Simulation summary

the Si_2Ge≡Ge• dangling bond with added F, near the SiO2/relaxed Si0.75Ge0.25(001) interface (in the Si0.75Ge0.25, 1.4 Å away from interface 1) was studied in HSE06 (remark: one site in one model; the site was built around H, so may be tight; a lower structure may be missing; not checked against measurements), where its binding energy of F relative to a free F atom (positive if bound), charge state 0 before and after binding equals 4.46 eV, its energy gain upon attaching an isolated fluorine atom with the electron chemical potential at the VBM of Si0.75Ge0.25 equals 4.30 eV, its BE w.r.t. free F atom (positive = bound, midgap E_F in Si0.75Ge0.25) equals 4.46 eV and its binding energy relative to an isolated F atom with the Fermi level at the conduction band minimum of Si0.75Ge0.25 (positive = bound) equals 4.25 eV. Within HSE06+D3(BJ), V_O+F near the a-Al2O3/SnO(001) interface (in the SnO, 2.7 Å away from interface 1) (remark: one site in one model; includes a wider rearrangement of the stack; not checked against measurements) is found to have a binding energy of F relative to a free F atom (positive if bound), charge state +1 before and after binding of 4.53 eV. Within HISS, an N dangling bond (backed by two Si) with added F near the interface of Si3N4 on the polar faces of Al0.25Ga0.75N (3.3 Å into the amorphous Si3N4 from interface 1, the metal face, (0001), of Al0.25Ga0.75N against Si3N4) (remark: one site in one model; the defect moves or rebonds away from this site; the site was built around H, so may be tight; a lower structure may be missing; the passivant doesn't stay bonded at the defect; not checked against measurements) is found to have a binding energy of F relative to a free F atom (positive if bound), charge state -1 before and after binding of 1.94 eV, a BE w.r.t. free F atom (positive = bound, midgap E_F in Al0.25Ga0.75N) of 1.94 eV and a binding energy relative to an isolated F atom with the Fermi level at the conduction band minimum of Al0.25Ga0.75N (positive = bound) of 4.13 eV. Within r2SCAN+rVV10, an S vacancy with added F near the interface of amorphous SiO2 on monolayer MoS2 (1.5 Å into the monolayer MoS2 from interface 1) (remark: one site in one model; not checked against measurements) is found to have a binding energy of F relative to a free F atom (positive if bound), charge state 0 before and after binding of 4.49 eV, a ΔE_b (positive if bound) vs. a free F atom, E_F = E_v of monolayer MoS2 of 5.45 eV and a F binding energy vs. the free atom, positive when bound, E_F at the 1L-MoS2 mid-gap of 4.58 eV. a Ge DB (O_3 back-bonds) with added F near the GeO2/Ge(111) interface (a-GeO2 side of interface 2, d = 5.9 Å) was studied in r2SCAN (remark: one site in one model; its depth differs with its charge; the site was built around H, so may be tight; a lower structure may be missing; not checked against measurements), where its F detachment energy to a free atom (electron chemical potential at the Ge valence band top, positive if bound) equals 5.18 eV and its binding energy E_b with respect to a free F atom (E_F at Ge mid-gap, E_b > 0 if bound) equals 5.31 eV. the nitrogen vacancy with an added fluorine atom near the interface of HfO2 deposited on GaN(0001) (1.5 Å from the HfO2/Ga-face GaN(0001) interface (interface 1), on the GaN side) was studied in r2SCAN (remark: one site in one model; the defect moves or rebonds away from this site; includes a wider rearrangement of the stack; its depth differs with its charge; not checked against measurements), where its binding energy relative to an isolated F atom with the Fermi level at the conduction band minimum of GaN (positive = bound) equals 3.72 eV. Within r2SCAN, a Si dangling bond (backed by two Si and one Ge) with added F near the interface of SiO2 on Si0.5Ge0.5(001) strained to Si (in the Si0.5Ge0.5, 0.8 Å away from interface 2) (remark: one site in one model; the site was built around H, so may be tight; a lower structure may be missing; not checked against measurements) is found to have a binding energy of F relative to a free F atom (positive if bound), charge state 0 before and after binding of 5.67 eV, an energy gain upon attaching an isolated fluorine atom with the electron chemical potential at the VBM of Si0.5Ge0.5 of 5.67 eV, a BE w.r.t. free F atom (positive = bound, midgap E_F in Si0.5Ge0.5) of 5.66 eV and a binding energy relative to an isolated F atom with the Fermi level at the conduction band minimum of Si0.5Ge0.5 (positive = bound) of 5.45 eV. Within HSE06, a Si DB (O_3 back-bonds) with added F, SiO2/Si(001) interface model 2 (a-SiO2 side of interface 1, d = 2.6 Å) (remark: one site in one model; the site was built around H, so may be tight; a lower structure may be missing; not checked against measurements) is found to have a binding energy of F relative to a free F atom (positive if bound), charge state 0 before and after binding of 6.97 eV, a binding energy E_b with respect to a free F atom (E_F at Si mid-gap, E_b > 0 if bound) of 6.97 eV and a dissociation energy to release a free F atom with the Fermi level at the CBM of Si (positive if bound) of 6.97 eV.